DFT results

crystal  symmetry  system  theory  specific surface energy [J/m2]
orthorhombic NiGe  -  (0 1 0) surface plane, slab thickness = 3.5 Å  MACE-MPA-0 (machine-learned potential)  1.10
GaAlN2  No. 156  (11-20) surface plane, slab thickness = 4.8 Å  r2SCAN  2.31